Computed values

## HfZrO4 (P21), interstitial F, an ordered alloy
HSE06 results
remark: a lower state may be missing; the guest may have taken a host atom's site; the host's gap may be too narrow; this method missed its lab check
trap level E_t − E_v (+/-): 1.89 eV
trap depth E_c − E_t (+/-): 3.85 eV

## zinc-blende carborundum, P_{i}
r²SCAN with HSE06 band edges results
remark: a lower state may be missing; an unsure finite-size correction; the guest may have taken a host atom's site
trap level E_t − E_v (5+/3+): 0.63 eV
trap depth E_c − E_t (5+/3+): 1.60 eV
trap level E_t − E_v (3+/2+): 1.03 eV
trap depth E_c − E_t (3+/2+): 1.20 eV

## wurtzite ZnO (P63mc), H on O's site
HSE06 + a hydrogenic model with r²SCAN's band mass results
remark: the host's gap may be too narrow; this method missed its lab check
trap level E_t − E_v (+/0): 2.51 eV
trap depth E_c − E_t (+/0): 0.03 eV
measured: ZnO (P63mc): defect level below the conduction band 53 meV (for H, shallow donor, bond-centred hydrogen), defect level below the conduction band 46 meV (for H, donor, two-electron satellite photoluminescence)

## substitutional defect Si_Se in an unsupported 2H-MoSe2 sheet one monolayer thick
rev-vdW-DF2 results
remark: such values missed their lab check
trap level E_t − E_v (0/-): 0.96 eV
trap depth E_c − E_t (0/-): 0.53 eV
Fermi-level position of the 0/-1 charge-state transition, with the vacuum level as zero: -4.57 eV